Calculated properties

Al$_{3}$GaInP$_{5}$ (No. 44) was studied in r²SCAN (remark: doubtful), where its mean electron mass equals 0.34 electron masses.
Within HSE, As$_{2}$O$_{8}$SiSr (No. 12) is found to have a mean electron mass of 0.46 electron masses.
InLiMg$_{2}$Se$_{4}$ (No. 40) was studied in r²SCAN, where its mean electron mass equals 0.20 electron masses.
Within LDA, Bi$_{2}$Te$_{3}$ (No. 62) (remark: doubtful) is found to have a mean electron mass of 0.20 electron masses. As measured, Bi2Te3 (tetradymite, R-3m) has an electron mass of 0.58 m_e (density-of-states).
Within LDA (VWN), Ca2CdI6 (C2/m) is found to have a mean electron mass of 0.37 electron masses.
Within WC, GaKPo$_{2}$ (No. 140) is found to have a mean electron mass of 0.23 electron masses.
Within r²SCAN, Mg3CdHgSeTe4 (P1) is found to have a mean electron mass of 0.17 electron masses.
Within r²SCAN, Ge$_{3}$Mg$_{2}$O$_{6}$Sn (No. 8) is found to have a mean electron mass of 0.91 electron masses.
Ba$_{2}$OP$_{2}$Sr$_{2}$ (No. 139) was studied in sX-LDA, where its mean electron mass equals 0.25 electron masses.
Within r²SCAN, Rb2TiBr4Cl2 (I4/mmm) (remark: doubtful) is found to have a mean electron mass of 2.08 electron masses.
Within r²SCAN, GeSe$_{6}$SiSn (No. 5) is found to have a mean electron mass of 0.40 electron masses.
Pb4O2SBr2 (C2/m) was studied in GGA-PBEsol, where its mean electron mass equals 0.25 electron masses.
Cl$_{2}$I$_{4}$NbRb (No. 2) was studied in GGA-PBEsol (remark: doubtful), where its mean electron mass equals 0.93 electron masses.
Ag$_{3}$Al$_{2}$O$_{6}$Sc (No. 12) was studied in LDA, where its mean electron mass equals 0.52 electron masses.
Within LDA, CaH$_{4}$Pt (No. 71) is found to have a mean electron mass of 0.23 electron masses.
Within GGA-PBEsol, ordered Cs$_{0.875}$Na$_{0.125}$Te (No. 8) is found to have a mean electron mass of 0.76 electron masses.